Simulation summary

## HfZrTa2Si2 in I4mm
r2SCAN meta-GGA results
lowest optical phonon at the zone centre (negative if imaginary): 110.8 cm⁻¹

## rhombohedral LuSbO3 in R3m
DFT (PBEsol) results
static dielectric constant: 9.1

## tetragonal ordered Rb0.5K0.5CaSb in P4mm
DFT (PBEsol) results
mean electron effective mass: 0.64 m_e

## cubic niobium ruthenium boride (NbRu3B) in Pm-3m
DFT (PBEsol) results
lowest optical phonon at the zone centre (negative if imaginary): 95.11 cm⁻¹

## rhombohedral scandium calcium bismuth oxide (ScCa2BiO6) in R3
r2SCAN meta-GGA results
formation energy: -2.67 eV/atom

## Cu3Au-type PtNi3
HSE06 hybrid DFT results
volume: 12.7 Å³/atom

## Mg2In2O5 in R3m
HSE06 hybrid DFT results
volume: 12.9 Å³/atom

## Ru5Pt3 in Amm2
HSE06 hybrid DFT results
density of states within about 0.2 eV of the Fermi level: 0.914 states/eV per atom

## orthorhombic ordered FrAuSe0.75S0.25 in Imm2, at 1.5 GPa
DFT (PBEsol) results
volume: 33.2 Å³/atom

## Rb2K2SeS in Pmn21, -1% biaxial strain in the (010) plane
DFT (PBEsol) results
volume: 32.9 Å³/atom

## trigonal rubidium lithium iridium bromide (Rb2LiIrBr6) in P-3m1, +2.4% isotropic strain within the (11-20) plane
rev-vdW-DF2 results
calculated band gap: 1.46 eV

## cubic ordered CsSr0.5Ca0.5Cl3 in Fm-3m
r2SCAN meta-GGA results
lowest optical phonon at the zone centre (negative if imaginary): -35.73 cm⁻¹